Simulation summary

O vacancy near the interface of SiO₂ on both polar faces of 4H-SiC, depth 2.6 Å in a-SiO₂ from interface 1, on Si-face 4H-SiC (0001), site with 2 Si bonds / HISS (remark: one site in one model; shallow levels aren't counted) / stable charge with the Fermi level at the VBM of 4H-SiC 2 e / stable charge with the Fermi level at the CBM of 4H-SiC 0.00 e